First-principles data

a free-standing (110) film of 8 cation layers cut from polar orthorhombic (Pca21) ZrO2, polar axis c, in-plane lattice relaxed, with areas as cut, bare by r2SCAN+rVV10 (remark: not checked against measurements) → effective coordination number in cation layer 1 from the surface, averaged over both faces 5.2, effective coordination number in cation layer 2 from the surface, averaged over both faces 6.6, effective coordination number in cation layer 3 from the surface, averaged over both faces 6.8, effective coordination number in cation layer 4 from the surface, averaged over both faces 6.8
a free-standing (110) film of 8 cation layers cut from monoclinic (P21/c) Hf0.5Zr0.5O2, Hf and Zr in alternate planes, 1×2 cell, bare by r2SCAN+rVV10 (remark: not checked against measurements) → effective coordination number in cation layer 1, counted from the surface with the higher vacuum level 5.3, effective coordination number in cation layer 2, counted from the surface with the higher vacuum level 6.5, effective coordination number in cation layer 3, counted from the surface with the higher vacuum level 6.7, effective coordination number in cation layer 4, counted from the surface with the higher vacuum level 6.7, effective coordination number in cation layer 5, counted from the surface with the higher vacuum level 6.7, effective coordination number in cation layer 6, counted from the surface with the higher vacuum level 6.7